DFT results

Fm-3m CaF2(111) on Fm-3m Ni(111) by r²SCAN+rVV10 (remark: this method missed its lab check) → out-of-plane static dielectric constant of the film 6.91